Relaxed structures from a DFT study of one B atom on free-standing monolayer h-BN with a six-atom hole (one ring) whose 6 rim atoms each carry one H

They can include metastable forms, forms that only their symmetry keeps from distorting, and reference structures, such as a clean host or a free molecule. Many lattices were held, and may come from another functional. Learned potentials proposed many of the starting structures, and made any amorphous part.

A sheet (34 B, 6 H and 33 N atoms, net moment 1 μB), relaxed in r2SCAN+rVV10:
73
Lattice="14.9898 0 0 -7.4949 12.9816 0 0 0 14" pbc="T T F"
H -5.809 12.011 5.848
N 2.506 7.21 5.947
B -1.24 7.936 5.944
B 1.259 7.936 5.936
N -3.737 9.368 5.897
N -1.241 9.375 5.908
N 1.255 9.374 5.935
N 8.746 9.368 5.902
B -4.985 10.092 5.878
B -2.489 10.096 5.901
B 0.009 10.097 5.934
B 7.498 10.064 5.927
H 7.493 11.259 5.891
N -4.937 11.509 5.853
N -2.483 11.539 5.913
B -3.734 12.257 5.908
N 3.757 0.728 5.967
N 6.26 0.722 6.012
H 1.492 0.863 6.027
B 5.013 1.444 6.004
B 2.531 1.455 6.025
N 5.009 2.885 6.033
B 3.762 3.608 6.034
N 3.758 5.047 6.009
N 6.256 5.045 6.044
N 1.259 5.053 6.038
B 0.014 5.782 6.037
B 2.509 5.771 5.989
B 5.007 5.768 6.007
B 7.503 5.765 6.045
N -2.492 7.214 5.987
N 0.009 7.215 5.95
N 5.005 7.206 5.982
N 7.503 7.205 5.986
N 10 7.208 5.983
B -3.741 7.933 5.953
B 3.755 7.931 5.964
B 6.252 7.925 5.982
B 8.75 7.926 5.956
N 3.751 9.367 5.988
N 6.257 9.368 5.988
B 2.504 10.096 5.996
N 0.008 11.539 5.975
B -1.237 12.259 5.966
B 7.51 1.439 6.098
N 2.51 2.883 6.072
N 7.508 2.884 6.129
B 1.261 3.614 6.141
B 6.259 3.605 6.066
N 8.754 5.045 6.115
N -1.242 5.072 6.147
B -2.493 5.784 6.107
B 9.994 5.774 6.083
B 4.997 10.093 6.06
N 2.494 11.532 6.082
B 1.256 12.257 6.071
N 8.756 0.72 6.151
B 8.752 3.604 6.2
N 11.247 5.056 6.169
N 4.947 11.498 6.22
B 10.008 1.42 6.339
N 0.003 2.957 6.334
H 5.812 12.005 6.319
B 3.738 12.249 6.257
N 10.005 2.886 6.359
B 11.218 3.643 6.377
B -1.216 3.66 6.36
N 11.228 0.69 6.472
H -0.02 1.954 6.45
H 13.528 0.819 6.725
N 12.503 2.956 6.672
B 12.464 1.341 6.932
B 12.501 2.506 8.152

A sheet (34 B, 6 H and 33 N atoms, net moment 1 μB), relaxed in r2SCAN+rVV10:
73
Lattice="14.9898 0 0 -7.4949 12.9816 0 0 0 14" pbc="T T F"
B 4.981 10.084 5.845
B 7.487 10.056 5.832
H 7.489 11.25 5.755
N 4.936 11.503 5.804
H 5.811 11.999 5.782
B 6.235 7.918 5.932
N 3.735 9.363 5.906
N 6.241 9.362 5.851
N 8.733 9.365 5.906
B 2.489 10.09 5.925
N 2.485 11.536 5.908
B 1.24 12.256 5.942
B 3.736 12.252 5.885
N 6.241 0.719 6.018
N 8.738 0.72 5.955
N 11.241 0.727 5.959
B 7.487 1.44 5.992
B 9.981 1.442 5.975
N 7.488 2.882 6.009
N 9.985 2.884 6.016
B 8.732 3.604 6.011
N 6.238 5.044 6.048
N 8.736 5.044 6.014
B 7.485 5.763 6.003
B 9.982 5.768 6.041
N 4.988 7.203 5.998
N 7.487 7.204 5.958
N 9.986 7.205 6.007
B -3.754 7.928 6.021
B 3.737 7.924 5.988
B 8.736 7.922 5.954
N -3.751 9.365 5.983
N -1.254 9.369 6.009
N 1.241 9.37 5.978
B -4.999 10.091 5.957
B -2.503 10.093 5.999
B -0.006 10.092 5.983
N -4.953 11.509 6.003
N -2.498 11.536 6.016
N -0.006 11.535 5.965
H -5.824 12.012 6.019
B -1.254 12.257 6.001
H 13.5 0.859 6.105
B 4.995 1.442 6.109
B 12.457 1.452 6.086
N 4.993 2.883 6.137
B 6.238 3.603 6.062
B 11.222 3.611 6.098
N 11.234 5.048 6.114
B 4.986 5.764 6.09
N -2.505 7.207 6.09
N -0.007 7.208 6.136
N 2.491 7.209 6.075
B -1.253 7.929 6.077
B 1.243 7.929 6.062
B -3.749 12.259 6.068
N 3.744 0.724 6.177
N 12.478 2.882 6.185
N 3.745 5.048 6.23
B -2.51 5.774 6.178
B 2.491 5.774 6.239
B 3.751 3.605 6.281
N -1.263 5.052 6.341
B 0.009 5.776 6.309
B 2.537 1.459 6.419
B -1.305 3.63 6.406
N 1.25 5.074 6.414
H -0.088 1.917 6.539
N 2.519 2.877 6.48
H 1.514 0.85 6.588
N -0.074 2.906 6.786
B 1.322 3.669 6.836
B 0.425 3.111 8.245

A sheet (34 B, 6 H and 33 N atoms, net moment 1 μB), relaxed in r2SCAN+rVV10:
73
Lattice="14.9898 0 0 -7.4949 12.9816 0 0 0 14" pbc="T T F"
H 1.504 0.865 6.039
H 13.483 0.865 6.035
H -0.001 1.943 6.103
H -5.817 11.991 6.129
H 5.813 11.99 6.121
B 2.53 1.461 6.178
B 12.457 1.461 6.175
N -0.001 2.948 6.159
N 2.507 2.886 6.224
N 12.48 2.886 6.221
B -1.252 3.615 6.224
B 1.249 3.615 6.225
N 3.749 0.725 6.294
N 11.238 0.725 6.29
N 9.989 2.885 6.349
B 3.753 3.611 6.317
B 11.234 3.611 6.313
N -1.254 5.055 6.318
N 1.251 5.055 6.319
N 6.246 0.722 6.43
N 8.742 0.722 6.429
B 5.002 1.445 6.361
B 7.494 1.443 6.424
B 9.985 1.445 6.358
N 4.998 2.885 6.353
N 7.494 2.884 6.405
B 6.246 3.607 6.392
B 8.741 3.607 6.391
N 3.749 5.05 6.369
N 6.245 5.047 6.412
N 8.742 5.047 6.411
N 11.239 5.05 6.366
B -2.5 5.771 6.378
B -0.001 5.772 6.359
B 2.498 5.771 6.38
B 4.997 5.769 6.411
B 7.494 5.767 6.437
B 9.991 5.77 6.41
N -2.499 7.21 6.45
N -0.001 7.213 6.441
N 4.996 7.209 6.449
N 9.992 7.209 6.448
N -4.959 11.503 6.371
N 4.957 11.502 6.369
B -3.748 12.259 6.378
B 3.745 12.259 6.377
N 2.496 7.21 6.451
N 7.494 7.206 6.483
B -3.747 7.928 6.473
B -1.25 7.933 6.468
B 1.247 7.933 6.469
B 3.745 7.928 6.475
B 6.246 7.928 6.489
B 8.741 7.928 6.489
N -3.744 9.367 6.5
N -1.25 9.375 6.502
N 1.247 9.375 6.503
N 3.742 9.367 6.501
B -4.997 10.08 6.483
B -2.5 10.095 6.494
B -0.001 10.096 6.504
B 2.497 10.095 6.495
B 4.994 10.08 6.482
N -2.499 11.54 6.473
N -0.001 11.54 6.497
N 2.497 11.54 6.473
B -1.25 12.26 6.468
B 1.247 12.26 6.468
N 6.246 9.367 6.557
N 8.741 9.367 6.558
B 7.493 10.077 6.764
B 7.491 11.631 7.277
H 7.491 12.592 7.965

A sheet (34 B, 6 H and 33 N atoms, net moment 1 μB), relaxed in r2SCAN+rVV10:
73
Lattice="14.9898 0 0 -7.4949 12.9816 0 0 0 14" pbc="T T F"
H 0.035 0.564 6.188
B 0.582 1.466 6.736
N -4.97 11.517 6.806
H -5.857 11.993 6.751
N 3.673 0.758 6.891
B 2.46 1.558 6.926
N 0.106 2.851 6.949
N -3.745 9.372 6.927
B -4.995 10.097 6.909
B -2.508 10.113 6.936
N -2.52 11.562 6.918
B -3.778 12.283 6.86
N 6.211 0.743 6.972
B 4.955 1.467 6.96
B 7.472 1.457 7.021
N 5 2.91 7.03
N 7.497 2.899 7.021
B -1.184 3.544 7.018
B 6.254 3.624 7.04
B 8.753 3.614 7.024
B 11.265 3.599 7.037
N -1.214 5.012 7.001
N 11.264 5.039 6.966
N 8.757 5.055 7.002
B -2.469 5.747 6.977
B 7.508 5.78 7.046
B 10.012 5.766 6.973
N -2.484 7.199 6.967
N 0 7.228 7.046
N 10.005 7.208 6.962
B -3.734 7.927 6.951
B -1.249 7.945 6.996
B 8.756 7.931 7.008
N -1.258 9.39 6.984
N 8.743 9.375 7.006
B -0.012 10.115 7.044
N -0.021 11.558 7.039
B -1.272 12.279 6.972
N 8.722 0.737 7.083
B 9.975 1.453 7.141
N 10.003 2.892 7.061
N 12.521 2.865 7.121
N 2.533 2.971 7.094
B 1.283 3.676 7.071
B 3.78 3.663 7.093
N 1.266 5.099 7.122
N 3.768 5.096 7.138
N 6.257 5.067 7.076
B 0.007 5.785 7.051
B 2.516 5.813 7.145
B 5.016 5.804 7.123
N 7.504 7.222 7.065
B 6.257 7.949 7.136
B 1.247 7.956 7.105
N 1.239 9.396 7.111
B 7.505 10.077 7.139
B 1.228 12.276 7.114
N 2.504 7.247 7.152
N 5.008 7.24 7.154
B 3.754 7.962 7.173
N 3.744 9.398 7.209
N 6.257 9.392 7.194
B 2.489 10.116 7.181
H 7.513 11.269 7.212
N 2.475 11.557 7.209
N 11.218 0.741 7.309
B 4.995 10.118 7.258
N 4.938 11.532 7.349
B 3.725 12.273 7.308
B 12.446 1.467 7.422
H 5.802 12.048 7.392
H 1.374 1.025 7.696
H 13.426 0.914 7.812

A sheet (34 B, 6 H and 33 N atoms, net moment 1 μB), relaxed in r2SCAN+rVV10:
73
Lattice="14.9898 0 0 -7.4949 12.9816 0 0 0 14" pbc="T T F"
H 13.393 0.948 5.892
H 5.794 12.044 6.312
B 12.437 1.477 6.359
N 4.93 11.529 6.388
N 11.213 0.743 6.488
B 4.993 10.116 6.513
H 7.521 11.258 6.454
B 3.72 12.274 6.475
N 3.744 9.396 6.617
N 6.257 9.389 6.566
B 7.508 10.073 6.588
N 2.473 11.557 6.618
B 9.974 1.452 6.696
N 12.522 2.861 6.728
N 5.008 7.24 6.708
B 6.258 7.949 6.676
B 3.754 7.962 6.697
B 2.488 10.115 6.664
B 1.228 12.274 6.741
N 8.721 0.735 6.773
N 10.003 2.89 6.788
B 8.754 3.613 6.836
B 11.266 3.596 6.819
N 3.77 5.098 6.817
N 6.258 5.067 6.811
N 8.758 5.054 6.849
B 2.517 5.813 6.823
B 5.017 5.805 6.778
B 7.51 5.78 6.805
N 2.506 7.247 6.772
N 7.505 7.221 6.751
B 8.757 7.93 6.794
B 1.248 7.955 6.805
N 1.24 9.395 6.771
N 8.744 9.374 6.76
B -0.012 10.113 6.839
N -0.021 11.557 6.839
N 6.211 0.742 6.921
B 7.472 1.456 6.855
N 5.003 2.911 6.914
N 7.498 2.898 6.857
B -1.186 3.535 6.889
B 6.256 3.624 6.863
B 3.783 3.667 6.896
N -1.213 5.005 6.915
N 11.264 5.036 6.899
N 1.269 5.098 6.886
B -2.468 5.744 6.906
B 0.008 5.783 6.897
B 10.013 5.765 6.875
N -2.483 7.197 6.912
N 0.001 7.226 6.872
N 10.006 7.207 6.87
B -3.734 7.926 6.901
B -1.249 7.943 6.897
N -3.746 9.372 6.924
N -1.257 9.388 6.902
B -4.997 10.098 6.893
B -2.508 10.112 6.942
B -1.271 12.278 6.921
B 4.957 1.467 6.969
N 0.107 2.84 7.033
N 2.539 2.98 6.98
B 1.287 3.677 6.965
N -4.974 11.518 6.999
N -2.519 11.561 6.981
H -5.857 12.006 6.963
B -3.779 12.282 7.028
N 3.676 0.757 7.066
B 2.463 1.562 7.112
B 0.567 1.448 7.201
H -0.07 0.451 7.262
H 1.528 1.285 8.108

A sheet (34 B, 6 H and 33 N atoms, net moment 1 μB), relaxed in r2SCAN+rVV10:
73
Lattice="14.9898 0 0 -7.4949 12.9816 0 0 0 14" pbc="T T F"
H -0.039 0.626 5.961
B 0.793 1.327 6.45
N -4.944 11.516 6.62
H -5.817 12.025 6.633
N 3.696 0.758 6.715
B -3.716 7.925 6.735
N -3.723 9.366 6.701
B -4.974 10.1 6.693
B -2.485 10.107 6.719
N -2.492 11.553 6.707
B -3.754 12.288 6.664
N 6.234 0.732 6.813
B 2.422 1.518 6.753
B 4.967 1.453 6.82
N 8.775 5.047 6.833
N 11.28 5.033 6.801
B -2.459 5.747 6.799
B 10.025 5.763 6.791
N -2.463 7.191 6.761
N 10.025 7.202 6.756
B -1.225 7.933 6.798
B 8.774 7.928 6.798
N -1.233 9.375 6.775
N 8.763 9.369 6.78
B 0.012 10.102 6.842
N 0.004 11.545 6.843
B -1.249 12.27 6.782
N 8.745 0.725 6.908
B 7.49 1.445 6.86
N 5.026 2.898 6.927
N 7.518 2.889 6.867
N 10.018 2.884 6.908
B 6.273 3.612 6.909
B 8.767 3.606 6.864
B 11.269 3.598 6.902
N -1.199 5.002 6.856
N 6.279 5.057 6.94
B 0.035 5.769 6.927
B 7.526 5.772 6.878
N 0.024 7.206 6.876
N 7.525 7.214 6.87
B 1.272 7.941 6.93
B 6.278 7.94 6.936
N 1.263 9.38 6.914
B 7.524 10.073 6.891
H 7.527 11.265 6.932
B 1.251 12.263 6.924
B 9.993 1.443 6.973
N 12.527 2.867 7.041
B -1.21 3.563 6.972
B 2.546 5.797 7.048
B 5.038 5.79 7
N 2.527 7.23 6.995
N 5.029 7.228 6.986
B 3.778 7.95 6.996
N 3.767 9.385 7.005
N 6.277 9.382 6.962
B 2.513 10.103 6.979
B 5.018 10.107 7.03
N 2.499 11.544 7.009
N 11.241 0.731 7.134
N 0.109 2.809 7.126
N 2.566 2.94 7.113
B 3.805 3.639 7.055
B 1.351 3.656 7.125
N 1.289 5.073 7.058
N 3.792 5.08 7.073
N 4.963 11.522 7.111
H 5.833 12.033 7.129
B 3.749 12.259 7.102
B 12.458 1.452 7.3
H 13.432 0.893 7.697
H 0.039 2.345 8.039

A sheet (34 B, 6 H and 33 N atoms, net moment 1 μB), relaxed in r2SCAN+rVV10:
73
Lattice="14.9898 0 0 -7.4949 12.9816 0 0 0 14" pbc="T T F"
B 0.399 3.092 5.785
B 1.319 3.665 7.173
N -0.076 2.898 7.25
H 1.518 0.851 7.392
H -0.087 1.913 7.51
N 2.521 2.877 7.521
B 2.54 1.459 7.566
B -1.304 3.628 7.63
N 1.251 5.072 7.587
B 3.753 3.605 7.716
N -1.262 5.049 7.678
B 0.01 5.774 7.695
N 3.747 0.723 7.799
N 3.747 5.048 7.765
B -2.509 5.772 7.837
B 2.493 5.773 7.754
H 13.501 0.859 7.946
B 4.997 1.441 7.877
N 4.995 2.882 7.858
N 12.479 2.882 7.861
B 6.24 3.603 7.938
B 11.223 3.61 7.938
N 6.24 5.043 7.948
N 11.235 5.046 7.913
B 4.988 5.763 7.901
N -2.503 7.206 7.904
N -0.005 7.207 7.856
N 2.492 7.208 7.909
B -1.252 7.929 7.909
B 1.245 7.928 7.922
N -4.95 11.508 7.942
H -5.821 12.011 7.919
B -3.746 12.257 7.895
N 6.243 0.719 7.969
N 8.739 0.719 8.05
B 7.488 1.439 8.008
B 9.982 1.442 8.046
B 12.458 1.452 7.955
N 7.489 2.882 7.998
N 9.986 2.883 8.014
B 8.733 3.604 8.007
N 8.738 5.044 7.998
B 7.486 5.762 7.995
B 9.984 5.767 7.97
N 4.99 7.203 7.985
N 7.489 7.204 8.025
N 9.988 7.205 7.984
B -3.752 7.928 7.962
B 3.738 7.924 7.992
B 6.237 7.919 8.044
B 8.738 7.922 8.022
N -3.749 9.365 7.982
N -1.253 9.369 7.965
N 1.242 9.369 8.001
N 8.734 9.366 8.047
B -4.997 10.091 7.995
B -2.501 10.092 7.968
B -0.005 10.091 7.995
N -2.496 11.535 7.951
N -0.004 11.534 8.016
B -1.252 12.256 7.977
N 11.241 0.726 8.066
N 3.736 9.362 8.072
N 6.243 9.362 8.114
B 2.49 10.089 8.058
B 4.983 10.083 8.132
B 7.489 10.057 8.115
N 2.486 11.534 8.085
B 1.241 12.255 8.051
B 3.737 12.25 8.119
H 7.491 11.252 8.174
N 4.937 11.502 8.187
H 5.812 11.997 8.216
